DFT results

adsorbed layer of Cl atoms on Mo(111) (slab cell with a surface area of 1.2 nm²) was studied in rev-vdW-DF2, where its work function of the adsorbate-covered surface at 0.8 per nm² equals 4.32 eV, its mean net charge per adsorbate from Bader analysis, coverage 0.8 per nm² equals -0.63 e, its work function of the adsorbate-covered surface at 3.3 per nm² equals 4.49 eV, its mean net charge per adsorbate from Bader analysis, coverage 3.3 per nm² equals -0.62 e, its work function of the adsorbate-covered surface at 5.8 per nm² equals 4.70 eV and its mean net charge per adsorbate from Bader analysis, coverage 5.8 per nm² equals -0.60 e.